Computed values

Hf5CuBi3 (space group P63/mcm), (10-10) surface by DFT-r2SCAN => surface energy γ 0.95 J m⁻²
Pt3HgO6 (space group Cmmm) by DFT-r2SCAN => theoretical density 12.27 g/cm³, energy above the convex hull of competing phases -57 meV atom⁻¹, E_coh 4.09 eV atom⁻¹; vs experimental value: Pt3HgO6 (phase not stated): density 12.33 g/cm³ (pycnometry)
NiBi2O6 (space group P4_2/mnm) by r²SCANh => volume 12.4 Å3/atom
NbTi2Si (space group Cmcm), j: 0.0, double counting: fixed, bands: r2scan, kelvin: 600 by r²SCAN+DMFT at 600 K with J = 0 eV and a fixed double counting, paramagnetic => charge gap of the paramagnetic DMFT solution 0.0 eV, DMFT mass enhancement 1.13, linear specific-heat coefficient γ (DMFT, per f.u.) 6.6 mJ/(mol K²), largest screened local moment along one axis from paramagnetic DMFT 0.07 Bohr magnetons, largest equal-time local moment ⟨m_z²⟩^(1/2) from dynamical mean-field theory (DMFT) 1.595 Bohr magnetons